rev-vdW-DF2 run on ThNI (No. 129) finished: formation energy = -2.05 eV per atom
AM05 run on Y3AsO6 (No. 148) (remark: doubtful: it includes the strain energy of another functional's geometry) finished: formation energy = -2.86 eV per atom
PBEsol run on Sr2AlBiO6 (I4/m) finished: formation energy = -2.37 eV per atom
r2SCAN run on In5AgCu (I4mm) finished: formation energy = 0.05 eV per atom
SCAN run on PdGeS3 (No. 12) (remark: doubtful: it includes the strain energy of another functional's geometry) finished: formation energy = -0.45 eV per atom
rVV10 run on C4H4N8 (No. 14) finished: formation energy = 0.33 eV per atom
HSE06 run on ScAu4As2 (No. 136) (remark: doubtful: it includes the strain energy of another functional's geometry) finished: formation energy = -0.18 eV per atom
r2SCAN run on Pb5HgO6 (C2/m) finished: formation energy = -0.95 eV per atom
LDA run on W4S6TeSe (No. 6) (remark: doubtful: it includes the strain energy of another functional's geometry) finished: formation energy = -0.83 eV per atom
WC run on ZrRuFeSn (No. 216) (remark: doubtful: it includes the strain energy of another functional's geometry) finished: formation energy = -0.38 eV per atom
r2SCAN run on La2Co2Ga (No. 166) finished: formation energy = -0.13 eV per atom
rVV10 run on MoZrVTe6 (No. 8) finished: formation energy = -0.35 eV per atom
SevenNet-0 (machine-learned potential) run on beta-ZnB4O7 finished: formation energy = -2.28 eV per atom
LAK run on Al3LuSc2O9 (P3m1) (remark: doubtful: it includes the strain energy of another functional's geometry) finished: formation energy = -3.27 eV per atom
PBEsol run on Zr4TaC3N2 (R-3m) finished: formation energy = -1.34 eV per atom
r2SCAN run on Al4N3P (No. 160) finished: formation energy = -1.16 eV per atom
RPA@PBEsol run on Mn2AlSi (I4/mmm), spins ferromagnetic (remark: doubtful: it includes the strain energy of another functional's geometry) finished: formation energy = -0.24 eV per atom
LAK run on BiCrCl6 (C2) (remark: doubtful: it includes the strain energy of another functional's geometry) finished: formation energy = -1.39 eV per atom
rev-vdW-DF2 run on GePb10C3 (No. 160) finished: formation energy = 0.86 eV per atom
HSE06 run on MgB2O4 (No. 87) finished: formation energy = -2.52 eV per atom
r2SCAN run on Zn3CdHg2S6 (P1) finished: formation energy = -0.70 eV per atom
r2SCAN run on Ti7Te (No. 225) finished: formation energy = -0.14 eV per atom
PET-MAD-S 1.6 (machine-learned potential) run on ZnHg4S2Se3 (No. 44) finished: formation energy = -0.36 eV per atom
BEEF-vdW run on CrAu4Mg3 (No. 139) (remark: not the ground state) finished: formation energy = -0.39 eV per atom
r2SCAN run on CoNiPd2 (P-6m2) (remark: doubtful: two programs disagree under PBEsol) finished: formation energy = 0.09 eV per atom
RPA@r²SCAN run on YLiO2 (No. 194) finished: formation energy = -3.11 eV per atom
PBEsol run on YGe3 (No. 63) finished: formation energy = -0.54 eV per atom
PBEsol run on Ga3B2P2Sb3 (No. 119) finished: formation energy = 0.15 eV per atom
r²SCAN-L run on YBi2Cu3O6 (C2/m) (remark: doubtful: it includes the strain energy of another functional's geometry) finished: formation energy = -1.49 eV per atom
PET-OMAD-S (machine-learned potential) run on Al5PAs4 (R-3m) finished: formation energy = -0.26 eV per atom
r2SCAN run on GaSiP (No. 160) finished: formation energy = -0.32 eV per atom
rVV10 run on MnRu2PdCo2 (No. 99) (remark: not the ground state) finished: formation energy = 0.15 eV per atom